## tantalum(IV) oxide (TaO2) [Fm-3m]
r2SCAN meta-GGA results
density: 11.44 g/cm³
energy above competing phases: 297 meV/atom
cohesive energy: 7.14 eV/atom
states at Fermi level: 0.47 per eV per atom
observed: TaO2 (phase not stated): density 10 g/cm³ (tetragonal)